DFT results

a Ga vacancy near the interface of SiO2 on the polar faces of Al0.25Ga0.75N, 5.8 Å into the Al0.25Ga0.75N from interface 1, the metal face, (0001), of Al0.25Ga0.75N against SiO2, at a site bonded to 4 N by r2SCAN (remark: one site in one model; one charge is only metastable; the defect moves or rebonds away from this site; includes a wider rearrangement of the stack; not converged with the cell's size; an unsure charge correction; the same calculation in HSE06 missed its lab check) -> +4/+3 CTL relative to the Al₀.₂₅Ga₀.₇₅N VBM -0.28 eV
V_N near the Al₂O₃/Al₀.₂₅Ga₀.₇₅N(0001) interface, 6.1 Å into the Al0.25Ga0.75N from interface 2, the N face, (000-1), of Al0.25Ga0.75N against Al2O3, at a site bonded to 1 Al + 3 Ga by HISS (remark: one site in one model; the same calculation in HSE06 missed its lab check) -> +3/+1 CTL relative to the Al₀.₂₅Ga₀.₇₅N VBM 1.13 eV, +1/0 CTL relative to the Al₀.₂₅Ga₀.₇₅N VBM 3.80 eV, 0/-1 CTL relative to the Al₀.₂₅Ga₀.₇₅N VBM 4.01 eV
Al_Si near the Si₃N₄/Al₀.₂₅Ga₀.₇₅N polar-face interfaces, 0.8 Å into the amorphous Si3N4 from interface 2, the N face, (000-1), of Al0.25Ga0.75N against Si3N4, at a site bonded to 4 N by HSE06 (remark: one site in one model; this method missed its lab check) -> 0/-1 CTL relative to the Al₀.₂₅Ga₀.₇₅N VBM 1.03 eV, distance below the Al₀.₂₅Ga₀.₇₅N CBM of the Fermi level at which charge states 0 and -1 have equal formation energy 2.69 eV, E(0/-1) − EV, with EV of amorphous Si₃N₄ 0.50 eV, Ec − E(0/-1), amorphous Si₃N₄ 3.94 eV